{"compound": "hexagonal ordered Ti2In0.5Al0.5C", "space_group": "P-6m2", "system": "neutral Al_{Ti} defect (site 1 of 2), simulation box of 32 atoms", "method": "RPBE", "density of electronic states g(E) within roughly 0.4 eV on either side of the Fermi level [states/eV per atom]": 0.392}
{"compound": "CdMnTe2", "space_group": "P3m1", "method": "r2SCAN", "remark": "not the ground state", "electron band mass [m₀]": 1.00}
{"compound": "rutile-type ruthenium oxide(100) surface", "system": "11.2 Å slab", "method": "PBEsol", "surface energy γ [J/m²]": 1.67}
{"compound": "trigonal ZrHf2Se5Te", "space_group": "P3m1", "system": "I_{Te} defect, 1 out of 4", "method": "r2SCAN+rVV10", "remark": "doubtful: it includes the strain energy of another functional's geometry", "energy of substitution [eV]": -0.35}
{"compound": "PdPt7Ge4Si4", "space_group": "Cm", "method": "LDA", "mean separation ⟨d⟩ between palladium and its 10 closest neighbors [Å]": 2.668, "mean separation ⟨d⟩ between platinum and its 10 closest neighbors [Å]": 2.685}
{"compound": "phenacite-type germanium(IV) nitride(0001) surface", "system": "4.6 Å slab", "method": "PET-OMat-S (machine-learned potential)", "surface energy γ [J/m²]": 2.00}
{"compound": "TiVSi4", "space_group": "F222", "system": "(110) surface, 4.0 Å film", "method": "LDA", "surface energy γ [J/m²]": 2.21}
{"compound": "InGa3Se4", "space_group": "P21/m", "system": "sheet, 2 layers", "method": "HSE06@PBE", "calculated lowest direct band-gap energy E_dir [eV]": 2.087}
{"compound": "monoclinic ordered MgSi0.5Ge0.5O3", "space_group": "Cm", "method": "HSE06@PBE", "calculated energy gap [eV]": 5.35}
{"compound": "orthorhombic ZnAgPt2", "space_group": "Pmmm", "system": "neutral Zn_{Pt} defect, +1% equibiaxial strain parallel to (100) ({100} of the underlying tetragonal lattice), 32-atom simulation cell, pure elements as reservoirs", "method": "PBEsol", "formation energy [eV]": -0.47}
{"compound": "tetragonal ordered Cd0.5Zn0.5S", "space_group": "P-4m2", "system": "neutral Zn_{Cd} defect, simulation box of 32 atoms", "method": "r2SCAN", "mean outward relaxation of the nearest neighbours around the defect [Å]": -0.163, "displacement d_max of the most displaced host atom [Å]": 0.163}
{"compound": "monoclinic ordered Cs0.5Na0.5HO", "space_group": "Pm", "system": "neutral Na_{i} defect, simulation box of 48 atoms", "method": "PBEsol", "calculated largest gap near EF [eV]": 2.209, "calculated energy of the lowest unoccupied state relative to the highest occupied state [eV]": 0.000}